Q: What does r²SCAN+rVV10 give for rhombohedral Th$_2$AsTe (space group R-3m, #166)?
A: The bulk modulus is 91 GPa.